{"formula": "wurtzite InN", "sg": "P6_3mc, #186", "case": "sheared by +3.6% between the [0001] and [1-100] axes", "xc": "PET-OMat-S+D3(BJ) (machine-learned potential)", "lowest optical phonon at the zone centre (negative if imaginary) [cm⁻¹]": 82.65}
{"formula": "Bi2FeAlO6", "sg": "Pmm2", "case": "+1% biaxial strain in the (001) plane", "xc": "rev-vdW-DF2", "remark": "not the ground state", "largest spin moment on one atom [μB]": 3.903, "energy relative to the unstrained cell [meV/atom]": 1.823, "mean in-plane stress, positive in tension [GPa]": 2.416}
{"formula": "monoclinic GeO6Si2", "sg": "C2, #5", "case": "sheared by +4.5% between the [100] and [010] axes", "xc": "PBE", "electron effective mass [electron masses]": 0.54}
{"formula": "trigonal ordered In0.25Ga0.75Se0.5S0.5", "sg": "P3m1, #156", "case": "uniaxially strained by -3% along [1-100]", "xc": "MACE-MPA-0+D3(BJ) (machine-learned potential)", "remark": "without LO-TO splitting", "highest zone-center phonon [cm⁻¹]": 318}